We ran HSE06 fit to orders, Monte Carlo on Ni2CrOsO6 (R-3) (transition: Curie) and found that its TC (HSE06, energy mapping) is 321 K. When Fe11O16 (Pm) (transition: Curie) is calculated with HSE06 fit to orders, Monte Carlo, the TC (HSE06, energy mapping) is 530 K. We ran HSE06 fit to orders, Monte Carlo on Cu2MgMn3O8 (P4332) (transition: Curie) and found that its TC (HSE06, energy mapping) is 78 K. Measurements on CuMg0.5Mn1.5O4 (alloy, spinel, Fd-3m) find a Curie temperature of 57 K. When Fe2O3 (Imma) (transition: Curie) is calculated with HSE06 fit to orders, Monte Carlo, the TC (HSE06, energy mapping) is 779 K. In experiments on Fe2O3 (γ, Fd-3m), the Curie temperature is 600 °C (approximate).